MACE-MPA-0+D3(BJ) (machine-learned potential) predicts that ordered Cd0.5Zn0.5Te [P-4m2] has a lowest optical phonon at the zone centre (negative if imaginary) of 34.78 cm⁻¹. PBEsol predicts that ErS [P63/mmc] (remark: doubtful: it includes the strain energy of another functional's geometry) has an energy relative to the rocksalt structure of 180.4 meV/atom. PET-OMat-S+D3(BJ) (machine-learned potential) gives CaF2Na2O [P4/mmm] (+1% biaxial strain in the (001) plane) a volume of 17 Å³ per atom. HSE06@PBE gives CdZn2O3 [Cm] a theoretical smallest direct gap of 1.761 eV. PBE gives Ge3N4 [I-43d] (remark: doubtful: it includes the strain energy of another functional's geometry) an energy relative to the P63/m structure of 62.56 meV/atom. PBEsol gives B2CoMn [Pmn21] (+0.5% uniaxial strain along [100]) a density of states within about 0.2 eV of the Fermi level of 0.514 states/eV per atom, a spin polarisation near the Fermi level of -47.38 %, a largest spin moment on one atom of 1.656 μB, an energy relative to the unstrained cell of 0.213 meV/atom and a uniaxial stress, positive in tension of 1.825 GPa. LDA gives ordered BeSe0.75S0.25 [P-43m] (-3% biaxial strain in the (111) plane, other dimensions held) an energy relative to the unstrained cell of 22.35 meV/atom and a mean in-plane stress, positive in tension of -8.144 GPa. PBE predicts that Ru6Rh7Co [P3m1] has a density of states within about 0.4 eV of the Fermi level of 1.217 states/eV per atom, a spin polarisation near the Fermi level of -0.95 % and a largest spin moment on one atom of 1.525 μB. PBEsol predicts that ordered In0.75Ga0.25P0.75Sb0.25 [Pm] (+1% uniaxial strain along [010], other dimensions held) has a mean distance to the nearest neighbour of 2.508 Å, a shortest distance from P to its first shell of neighbours of 2.411 Å and a longest distance from P to its first shell of neighbours of 2.652 Å. r²SCAN predicts that MnRu3 [Cmmm] has a net magnetic moment of 1.4 μB per atom. r²SCAN gives HgPb2Se2Te [Immm] a lattice constant a of 4.410 Å, a lattice constant b of 6.084 Å, a lattice constant c of 13.04 Å, a density of 8.550 g/cm³ and a mean distance to the nearest neighbour of 3.030 Å. PBE predicts that ordered Sn0.1Si0.4Ge0.5 [Imm2] (+1.5% shear strain between [001] and [100]) has an energy relative to the unstrained cell of 0.978 meV/atom and a shear stress of 0.897 GPa. r²SCAN gives ordered W0.5Mo0.5O3 [Cmm2] (started as Cmm2 (form 1)) a lattice constant a of 10.72 Å, a lattice constant b of 10.74 Å, a lattice constant c of 3.912 Å, a density of 5.540 g/cm³, a mean distance to the nearest neighbour of 1.774 Å and a shortest distance from W to another atom of 1.782 Å. r²SCAN predicts that In4Li5 [P-3m1] (+2.4% uniaxial strain along [11-20]) (remark: doubtful: the cell may not be fully relaxed) has a mean distance to the nearest neighbour of 2.877 Å and a shortest distance from In to its first shell of neighbours of 2.846 Å. vdW-DF2 predicts that K5NaTe3 [P-62m] has a formation energy of -1.0 eV per atom. HSE06@PBE gives LaNaO6Sn2 [C2/m] a theoretical band gap of 3.9 eV. PBE gives ZrSi2Ge3 [I-4m2] a density of states within about 0.2 eV of the Fermi level of 0.420 states/eV per atom. PBE+D3(BJ) predicts that 1T-tin diselenide [P-3m1] has a lowest optical phonon at the zone centre (negative if imaginary) of 123.5 cm⁻¹. TPSS gives Si6Sn5 [C2/c] a volume of 22 Å³ per atom. PBE gives AlC2TiV2 [P63/mmc] a net magnetic moment of 0.0 μB per atom. PW91 predicts that Ba2O6PbSn [P4/mmm] has a lowest optical phonon at the zone centre (negative if imaginary) of 59.39 cm⁻¹. optB88-vdW gives AlAs3GaIn [Imm2] a hole mass (harmonic mean over directions) of 0.063 m_e. PET-MAD-S 1.6 (machine-learned potential) gives ordered Ta0.4Nb0.6N [R-3m] a formation energy of -1.1 eV per atom. PBEsol predicts that Ba3Hf2O9Sn [P4/mmm] has a bulk modulus of 164 GPa.